monoclinic PaTlGeO5 (space group C2/c) / DFT (r2SCAN) / EFG Vzz (Tl) 11.9 ×10²¹ V/m² / EFG asymmetry (Tl) 0.78 / EFG Vzz (Pa) 48.4 ×10²¹ V/m² / EFG asymmetry (Pa) 0.22 / EFG Vzz (Ge) -1.52 ×10²¹ V/m² / EFG asymmetry (Ge) 0.73